First-principles data

[rev-vdW-DF2] GaN (space group P6₃/mmc, #194): crystallographic density D_x = 4.395 g/cm³, mean nearest-neighbour distance = 1.849 Å, lattice constant a = 3.203 Å, cell parameter along the c axis = 7.121 Å, average distance from the Ga site to its 3 nearest neighbors = 1.849 Å; vs experimental value: GaN (hexagonal, P63mc): density 6.1 g/cm³ (293 K)